Computed values

* Sc2CoAl3 in P63/mmc, neutral Al_Co, 36-atom host supercell: r²SCAN+rVV10 density of states within about 0.4 eV of the Fermi energy 0.643 states/eV per atom
* BaMg2Sn2(100) slab in P4/nmm, slab thickness = 7.3 Å: r2SCAN surface energy per unit area 0.75 J m-2
* Hf2TaS3Se3 in R3, 2D sheet, 2L: rVV10 energy of cleavage 0.44 J m-2
* In3GaP2Sb2 in R3m: vdW-DF2 (remark: doubtful: it includes the strain energy of another functional's geometry) formation energy per atom -0.10 eV/atom
* Fe2PtAl3 in P4/mmm: MACE-MPA-0 (machine-learned potential) (remark: without LO-TO splitting) highest-frequency Γ mode without LO–TO splitting 336 cm-1
* Rh6Al2B in Fm-3m, (111) surface, 9.0 Å film: r2SCAN WF 4.84 eV
* Rh4NiIn5 in P4/mmm, (110) surface, 6.6 Å film: r2SCAN surface energy per unit area 1.22 J m-2
* stannic sulfide in I41/amd, Ru_Sn, 1 of 8 replaced: AM05 total magnetic moment per cell 1.998 μ_B, max. atomic spin moment m_s 1.054 μ_B